DFT results

the study of doping limits (r²SCAN+rVV10, against HSE06's band edges) run on AgInSeS [I212121] finished: n-type doping limit (E_CBM − EF) = -0.11 eV, p-type doping limit above the VBM = 0.12 eV